DFT results

crystal	symmetry	theory	result
chalcopyrite magnesium silicon arsenide	-	PBEsol	second-order elastic constant C<sub>44</sub> 40.99 GPa; Voigt-Reuss-Hill Poisson ratio ν<sub>VRH</sub> 0.311; polycrystalline P-wave velocity 5.241 km s⁻¹; isotropic aggregate V<sub>S</sub> 2.744 km s⁻¹; Debye characteristic temperature from elastic data 319.5 K
yttrium orthocobaltite	R-3c	PBE	second-order elastic constant C<sub>44</sub> 105.5 GPa; highest Γ-point phonon frequency of the simulation cell 628.7 cm-1; Voigt-Reuss-Hill Poisson ratio ν<sub>VRH</sub> 0.308; polycrystalline P-wave velocity 7.096 km s⁻¹; isotropic aggregate V<sub>S</sub> 3.738 km s⁻¹; Debye characteristic temperature from elastic data 569.9 K